| compound | symmetry | system | functional | remark | result |
|---|---|---|---|---|---|
| tetragonal zirconium tungsten silicide Zr₂WSi₂(100) surface | P4/mbm | terminated by a half-occupied layer of W, with Si beneath | r2SCAN | - | tensile surface stress averaged over directions 1.2 N/m |
| chalcopyrite magnesium silicon arsenide | - | aluminum-for-silicon substitution | HSE06 | further charges may be stable | transition level above valence band (0/-1) 0.12 eV; transition level below conduction band (0/-1) 1.69 eV |